First-principles data

ZnTe [R-3m, No. 166], isolated sheet, 1 layer
functional: r²SCAN+D3(BJ)
conduction-band effective mass: 0.11 m0

ordered MoS0.6Se1.4 [Cm, No. 8]
functional: rVV10
remark: doubtful
conduction-band effective mass: 0.68 m0

ZrSnS4 [C2/m], sheet, 1 layer
functional: LDA
conduction-band effective mass: 0.75 m0

K2RbP [Fm-3m, No. 225]
functional: MS1
conduction-band effective mass: 0.21 m0

WSSe [Pnma]
functional: HSE06+D3(BJ)
remark: doubtful
conduction-band effective mass: 0.50 m0

Sn2BaTe3 [P-1, No. 2]
functional: r²SCAN
remark: doubtful
conduction-band effective mass: 0.17 m0

ordered Hf0.75Ti0.25S0.75Se1.25 [Pm, No. 6], isolated sheet, 2 layers
functional: HISS
conduction-band effective mass: 0.42 m0

Al4CdSb4Se [Cm, No. 8]
functional: GGA-PBEsol
conduction-band effective mass: 0.10 m0

Mo2YLaN6 [Pm, No. 6]
functional: HSE
conduction-band effective mass: 0.86 m0

SnSeS [Pc, No. 7]
functional: r²SCAN+D3(BJ)
conduction-band effective mass: 0.27 m0

ordered Cs1.5K1.5H2F [C2, No. 5]
functional: SCAN+rVV10
remark: doubtful
conduction-band effective mass: 0.81 m0

ordered ZnSnSi0.5Ge0.5O5 [C2, No. 5]
functional: GGA-PBEsol
conduction-band effective mass: 0.29 m0

ordered Na0.5Li0.5O [P63/mmc, No. 194]
functional: r²SCAN+D4
conduction-band effective mass: 0.59 m0

Hf2Te3SCl4 [Cm]
functional: rev-vdW-DF2
remark: doubtful
conduction-band effective mass: 0.35 m0

VTaIn6O8 [Pmm2, No. 25]
functional: MS1
remark: doubtful
conduction-band effective mass: 0.50 m0

Cs2NH5 [Cm, No. 8]
functional: GGA-PBEsol
conduction-band effective mass: 0.88 m0

TiS3 [Cmcm]
functional: r²SCAN+D3(BJ)
conduction-band effective mass: 0.84 m0

TeSO4 [Ima2, No. 46]
functional: GGA-PBEsol
conduction-band effective mass: 0.58 m0

Ga2Al2In2Te5Se [Cm, No. 8]
functional: r²SCAN+D3(BJ)
conduction-band effective mass: 0.21 m0

NbYSe4 [I41/a, No. 88]
functional: GGA-PBEsol
conduction-band effective mass: 1.06 m0

Mg4NiO5 [C2/m]
functional: vdW-DF-cx
conduction-band effective mass: 2.62 m0

SnAt2 [P63mc, No. 186]
functional: N12-SX
conduction-band effective mass: 0.20 m0

NbZrO4F [C2/m, No. 12]
functional: r²SCAN
remark: doubtful
conduction-band effective mass: 1.19 m0

GaCd2LiTe4 [I-42m, No. 121]
functional: PBEsol+D3(BJ)
conduction-band effective mass: 0.13 m0

SnSiGe2Se8 [C2]
functional: LDA
conduction-band effective mass: 0.30 m0

CsK5H4F2 [C2/m]
functional: r²SCAN+D3(BJ)-ATM+SOC
conduction-band effective mass: 1.10 m0

NiCdCs2F6 [Fm-3m, No. 225]
functional: r²SCAN
remark: not the ground state
conduction-band effective mass: 1.37 m0

NbCuO3 [R-3, No. 148]
functional: mBJ
remark: doubtful
conduction-band effective mass: 3.04 m0

GaRbP [C2/m, No. 12]
functional: r²SCAN
conduction-band effective mass: 0.25 m0

ordered Mg0.25Zn0.75Se0.375S0.125Te0.5 [Fmm2, No. 42]
functional: r²SCAN
conduction-band effective mass: 0.15 m0

InGeS3 [C2/m, No. 12]
functional: r²SCAN+D3(BJ)
conduction-band effective mass: 0.31 m0

Sr2CaO3 [P-3m1]
functional: r²SCAN+D4
conduction-band effective mass: 0.53 m0